Formula & Space group & Case & Functional & Remark & γ$_{surf}$ [J/m2] \\
\hline
(10-10) rhombohedral RhCu$_5$ surface & R32 & 5.1 Å film & HSE06 & doubtful: it includes the strain energy of another functional's geometry & 1.7 \\
InGa3N4 & I-42m & (100) surface, 4.6 Å film & HSE06 & - & 2.2 \\
(110) tetragonal LaY$_4$Al$_5$ surface & P4/mmm & 10.2 Å film & r2SCAN+SOC & doubtful: it includes the strain energy of another functional's geometry & 1.1 \\
(100) tetragonal YCu$_2$Ga$_2$ surface & P4/nmm & 8.1 Å film & PET-OMat-S (machine-learned potential) & - & 1.2 \\
(110) cubic IrRhZnSn surface & F-43m & 11.0 Å film & PBEsol & - & 1.3 \\
(101) tetragonal Sr$_2$Cu surface & I4/mcm & 12.9 Å film & r²SCAN & - & 0.4 \\
(11-20) trigonal PdAu$_3$In$_3$Sn$_3$ surface & P3m1 & 8.9 Å film & PET-OMat-S (machine-learned potential) & - & 0.5 \\
(101) tetragonal VIr$_3$In$_2$ surface & P4/mmm & 11.2 Å film & PET-MAD-S 1.6 (machine-learned potential) & - & 2.0 \\
Ti3Ag & P4/nmm & (100) surface, 5.7 Å film & HSE06 & doubtful: it includes the strain energy of another functional's geometry & 1.8 \\
(010) orthorhombic Al$_3$PAs$_2$ surface & Imm2 & 11.9 Å film & WC & - & 0.9 \\
(100) scandium aluminate perovskite surface & Pnma & 7.8 Å film & HSE06 & - & 1.7 \\
(100) tetragonal K$_2$NaNbO$_4$ surface & I-4 & 8.6 Å film & SevenNet-l3i5 (machine-learned potential) & - & 0.4 \\
RaPbTeO6 & P312 & (11-20) surface, 5.5 Å film & r²SCAN & - & 0.8 \\
(001) monoclinic VNiGe surface & P2$_1$/m & 6.7 Å film & PBEsol & - & 1.5 \\
(110) double perovskite NaBa$_2$O$_6$I surface & - & 11.7 Å film & r²SCAN & - & 0.9 \\
Y6C2N & C2/m & (010) surface, 7.1 Å film & BEEF-vdW & doubtful: it includes the strain energy of another functional's geometry & 1.3 \\